Calculated properties

formula  space group  method  formation energy per atom [eV atom⁻¹]  experiment
CsN₃O₄  Pca2₁, orthorhombic  r2SCAN  -0.5  CsN3O4 (phase not stated): formation enthalpy = -273.55 kJ/mol
CuNi₂Br₆  P-1, triclinic  r²SCAN+U+rVV10  -0.6  -
C₁₇H₁₀FN₃O₂  P-1, triclinic  r²SCAN+rVV10  -0.1  -
Th2ZrB6C3  P6/mmm  r2SCAN  -0.7  -